Computed values

In4HgSeTe2 [P2/m, monoclinic], neutral missing indium atom (next to 1 Hg, 2 Se and 3 Te), 32-atom cell, μi = μi(pure element) / PBEsol / formation energy 0.61 eV